First-principles data

Formula & Symmetry & System & Method & Result \\
\hline
HfSn2S4Se2 & C2/m & sheet, 3 layers & optB86b-vdW & ionization energy 6.14 eV \\
SnInYBr6 & P312, no. 149 & neutral Br monovacancy, 27-atom simulation cell & r2SCAN+rVV10 & calculated largest eigenvalue gap in the neighborhood of the Fermi level 1.481 eV; calculated energy gap between occupied and unoccupied states 1.163 eV \\